DFT results

formula; symmetry; method; net magnetization [μB per atom]
WO2; P63/mmc; r2SCAN+D4; 0.0
Ga2ZnHf; P4/mmm; r²SCAN; 0.0
SnScKS4; C2/m; HSEsol; 0.0
HfTeO4; Pca21; r2SCAN+D4; 0.0
Mg4B6O13; I-43m; r²SCAN; 0.0
TiS2; R-3m; r2SCAN+D4; 0.0
Ba3Si4C2; I4/mcm; r2SCAN+rVV10; 0.0
GaIn3Cd2Ge2N8; P1; r²SCAN; 0.0
MnMgB4; Pbam; r²SCAN; 0.0
In2CaSe2; R-3m; r2SCAN+rVV10; 0.0
Ba2HgB2O6; Pnnm; r2SCAN0; 0.0
NaCdBS3; Cc; r2SCAN+rVV10; 0.0